{"compound": "B2 FeRh", "space_group": "#221", "method": "r2SCAN meta-GGA", "permittivity at 633 nm (ε1)": 4.8, "permittivity at 633 nm (ε2)": 27}
{"compound": "Ag5InLa6", "space_group": "#65", "method": "r2SCAN meta-GGA", "permittivity at 633 nm (ε1)": -4.3, "permittivity at 633 nm (ε2)": 14}
{"compound": "Au2In4Sr", "space_group": "#65", "method": "r2SCAN meta-GGA", "permittivity at 633 nm (ε1)": -22, "permittivity at 633 nm (ε2)": 24}
{"compound": "Rb", "space_group": "#139", "method": "r2SCAN meta-GGA", "permittivity at 633 nm (ε1)": -2.5, "permittivity at 633 nm (ε2)": 0.45}
{"compound": "Au2Bi4Pd9", "space_group": "#164", "method": "r2SCAN meta-GGA", "permittivity at 633 nm (ε1)": -1.4, "permittivity at 633 nm (ε2)": 20}
{"compound": "AlNi2Y2", "space_group": "#65", "method": "r2SCAN meta-GGA", "permittivity at 633 nm (ε1)": -6.2, "permittivity at 633 nm (ε2)": 18}
{"compound": "Bi2LaPd", "space_group": "#129", "method": "r2SCAN+rVV10", "permittivity at 633 nm (ε1)": 2.1, "permittivity at 633 nm (ε2)": 13}
{"compound": "S2Sb3Te2", "space_group": "#12", "method": "r2SCAN+rVV10", "permittivity at 633 nm (ε1)": 1.5, "permittivity at 633 nm (ε2)": 21}
{"compound": "Ni5GaP", "space_group": "P4/mmm", "method": "r2SCAN meta-GGA", "permittivity at 633 nm (ε1)": -8.0, "permittivity at 633 nm (ε2)": 20}
{"compound": "Ca2ScAu2", "space_group": "P4/mbm", "method": "r2SCAN meta-GGA", "permittivity at 633 nm (ε1)": -9.3, "permittivity at 633 nm (ε2)": 15}
{"compound": "SrCaAu2In4", "space_group": "Amm2", "method": "r2SCAN meta-GGA", "permittivity at 633 nm (ε1)": -1.2, "permittivity at 633 nm (ε2)": 21}
{"compound": "NiRhZr2", "space_group": "#38", "method": "r2SCAN meta-GGA", "permittivity at 633 nm (ε1)": -0.37, "permittivity at 633 nm (ε2)": 22}
{"compound": "NbRh2Ti3", "space_group": "#123", "method": "r2SCAN meta-GGA", "permittivity at 633 nm (ε1)": -1.4, "permittivity at 633 nm (ε2)": 19}
{"compound": "GeSe2Y3", "space_group": "#71", "method": "r2SCAN meta-GGA", "permittivity at 633 nm (ε1)": 7.0, "permittivity at 633 nm (ε2)": 7.2}
{"compound": "Ag3Sn6Sr2", "space_group": "#189", "method": "r2SCAN meta-GGA", "permittivity at 633 nm (ε1)": -8.9, "permittivity at 633 nm (ε2)": 25}
{"compound": "CuGe2RuSr", "space_group": "#119", "method": "r2SCAN meta-GGA", "permittivity at 633 nm (ε1)": -0.17, "permittivity at 633 nm (ε2)": 15}